Within DFT-r2SCAN, trisilicon tetranitride (P6_3/m, no. 176) (β-Si3N4-type lattice, compressed along [0001], other strains unconstrained) (remark: past the first instability in r2SCAN) is found to have a compressive Cauchy stress at a compressive strain of 24% of 249.0 GPa, a compressive Cauchy stress at a compressive strain of 25% of 260.5 GPa and a compressive Cauchy stress at a compressive strain of 25.5% of 269.4 GPa. Within r²SCAN+rVV10, a Hf atom (in C4H13HfN2; bonded to H and 2 N, and to 2 O of the surface) of the adsorbed product of the step O-Hf(NMe2)3* → O-HfH(NMe2)2* + MeN=CH2 (earlier: Hf(NMe2)4 binds at O-H and loses NMe2 as HNMe2) on surface-hydroxylated m-HfO2(-111) (2.3 OH_t and 2.3 OH_br per nm²) (adsorbate coverage of 0.76 per nm²) (remark: the product may have lower forms) is found to have a Hf-H bond distance of 1.95 Å, a d_min(Hf–N) of 2.05 Å, a distance from Hf to its farthest bonded N neighbor of 2.16 Å, a smallest r(Hf–O) to a substrate atom of 1.90 Å, a length of the longest bond from hafnium to surface oxygen of 2.14 Å and a vertical distance above the highest heavy atom of the adsorbate-free surface of 0.7 Å.